When ordered Cd0.25Zn0.75Se (space group P-43m) is calculated with PET-MAD-S 1.6 (machine-learned potential), the V/N is 24.2 Å³ per atom.

When Si2CGe (space group Pmn2_1) is calculated with MACE-MPA-0 (machine-learned potential) (remark: doubtful: it relaxed to a cell whose proportions differ from the given one's by over 8%), the V/N is 14.7 Å³ per atom.